First-principles data

We ran r²SCAN+rVV10 on (Na, Ta) co-substituted perovskite BaTiO₃ (2 Na on Ba sites and 2 Ta on Ti sites per 8 formula units) (single quasirandom supercell with Cm symmetry at zero stress) (remark: not checked against measurements) and found that its average Ta bond length is 1.986 Å, its smallest nearest-neighbor distance around Ta is 1.957 Å, its Ta effective coordination number is 6, its maximum tantalum offset with respect to its site in the ideal structure is 0.07 Å and its maximum oxygen offset with respect to its site in the ideal structure is 0.05 Å.